First-principles data

WMo8 [No. 139], +1.2% biaxial strain in the (100) plane by r²SCAN -> length of lattice vector c 3.191 Å, theoretical density 11.02 g cm⁻³, mean NN distance 2.745 Å, distance from tungsten to the closest atom in its first coordination shell 2.746 Å, longest W–neighbour distance in the first coordination sphere 2.746 Å, strain perpendicular to the (100) plane -0.742 %
CdMgSTe [No. 25], -0.75% biaxial strain in the (100) plane by r²SCAN -> length of lattice vector c 6.017 Å, theoretical density 4.299 g cm⁻³, mean NN distance 2.580 Å, distance from sulfur to the closest atom in its first coordination shell 2.482 Å, longest S–neighbour distance in the first coordination sphere 2.597 Å
NiCoS2 [No. 115], +1% uniaxial strain along [100] by rVV10 -> length of lattice vector c 4.878 Å, theoretical density 4.516 g cm⁻³, mean NN distance 2.231 Å, distance from sulfur to the closest atom in its first coordination shell 2.231 Å, longest S–neighbour distance in the first coordination sphere 2.235 Å, mean strain normal to the load axis -0.355 %
InAl2PSb2 [Cm] by r²SCAN -> length of lattice vector c 10.61 Å, theoretical density 4.368 g cm⁻³, mean NN distance 2.599 Å, average distance from P to its 4 nearest neighbors 2.554 Å